Computed values

When Ga$_6$AsSb$_5$ in Cm is calculated with HSE06, the theoretical band gap is 0.26 eV. We ran LDA on ScB$_2$N$_3$ in Cm (+1.5% biaxial strain parallel to (001)) and found that its theoretical band gap is 0.54 eV. When Cs2MoZnF6 in Fm-3m is calculated with HSE06, the theoretical band gap is 0.00 eV. We ran PBE on Ge$_4$S$_3$Se in Cmmm and found that its theoretical band gap is 0.00 eV. We ran r²SCAN+rVV10 on boron monophosphide in P6$_3$/mmc (remark: doubtful: the gap is so narrow that the bands may be crossed or inverted) and found that its theoretical band gap is 0.14 eV. In the lab, BP (F-43m) shows a band gap of 2.02 eV. When Si$_3$H in P-3m1 (+2% biaxial strain parallel to (0001)) is calculated with PBEsol0, the theoretical band gap is 2.19 eV. We ran RPBE on Hf$_2$Ag in I4/mmm and found that its theoretical band gap is 0.00 eV. We ran PBEsol on InAlN$_2$ in Cm (+2.4% biaxial strain parallel to (100)) and found that its theoretical band gap is 1.00 eV. Experimentally, Al0.5In0.5N (alloy, wurtzite, P63mc) has an optical gap of 2.56 eV (film, sputtered on sapphire, degenerate n-type 10^20-10^21 cm-3, Burstein-Moss shifted). We ran r2SCAN on delta-AuSn (-2% uniaxial deformation along [11-20]) and found that its theoretical band gap is 0.00 eV. When unstrained AuSn (B8_1, P63/mmc) is measured, the band gap is 0 eV (a metal, no gap). We ran HSE06@PBE on ZrGeO4 in P-4m2 (on the lattice of ZrHfO4) and found that its theoretical band gap is 1.52 eV. We ran GW (G0W0 from PBE) on ilmenite-type lithium metaarsenate ((0001) in-plane biaxial strain of +1.6%, no out-of-plane cell relaxation) and found that its theoretical band gap is 5.57 eV. We ran HSE03 on rutile (titanium(IV) oxide) ((001) in-plane biaxial strain of +3.6%, no out-of-plane cell relaxation) and found that its theoretical band gap is 3.05 eV. Measurements on unstrained TiO2 (rutile, P42/mnm) find a band gap of 3.05 eV (298 K). When Ge$_5$Se$_2$Te$_3$ in R-3m is calculated with HSE06, the theoretical band gap is 0.46 eV. When zinc-blende ZnS is calculated with r2SCAN, the theoretical band gap is 2.73 eV. In experiments on it, the band gap is 3.68 eV (cubic, 298 K). We ran PBE+D3(BJ) on Na4Au2CS in Amm2 and found that its theoretical band gap is 0.00 eV. When W$_2$GeSiO$_8$ in Pmmm is calculated with PBEsol, the theoretical band gap is 0.00 eV. We ran GW (G0W0 from PBEsol) on alpha-GeSe in Pnma (-2% biaxial strain in the (100) plane) and found that its theoretical band gap is 0.37 eV. Measurements on unstrained GeSe (orthorhombic distorted rocksalt, Pnma) find a band gap of 1.1 eV. When ZrO2 in P42/nmc is calculated with GW (G0W0 from PBE), the theoretical band gap is 5.54 eV. As measured, it has a band gap of 5.8 eV (tetragonal). We ran HSE06@PBE on HfNb$_2$GeO$_8$ in Cm and found that its theoretical band gap is 2.74 eV. When Cu$_6$ZnGe in P-6m2 (+0.8% biaxial strain parallel to (0001)) is calculated with PBE, the theoretical band gap is 0.00 eV. We ran PBE on LiAgF$_2$ in R-3m (-3% uniaxial deformation along [1-100]) and found that its theoretical band gap is 1.79 eV. When Li$_2$ScTa in Pmm2 is calculated with r2SCAN, the theoretical band gap is 0.00 eV. We ran PBE on GaSc2N3 in P-3m1 and found that its theoretical band gap is 0.81 eV. We ran HSE06 on K2OsCl5Br in I4mm and found that its theoretical band gap is 0.00 eV. When Mo$_2$S$_2$SeTe in P3m1 (+2% strain along [0001], no Poisson relaxation) is calculated with PBE0@PBE, the theoretical band gap is 1.63 eV. We ran WC on ScMn$_4$Al$_8$ in I4/mmm (+1.5% strain along [100], no Poisson relaxation) and found that its theoretical band gap is 0.00 eV. We ran WC on an atomically thin sheet of MoSSe (biaxial strain ε$_∥$ = +3%) and found that its theoretical band gap is 1.07 eV. We ran GW (G0W0 from PBE) on tetragonal BaTiO3 in P4mm (+2% biaxial strain in the (110) plane) and found that its theoretical band gap is 3.28 eV. Measurements on unstrained BaTiO3 (perovskite, P4mm) find a band gap of 3.3 eV (approximate). When TiNbN$_2$ in C2/m is calculated with LDA, the theoretical band gap is 0.00 eV. We ran PBE on In$_2$GaP$_2$Sb in I4mm and found that its theoretical band gap is 0.00 eV. When Cs$_2$Sr$_2$Cl$_3$Br$_3$ in P-4m2 is calculated with HSE06@PBE, the theoretical band gap is 5.64 eV. We ran PBEsol on AuSbS$_2$ in P3m1 (at 0.5 GPa) and found that its theoretical band gap is 0.00 eV.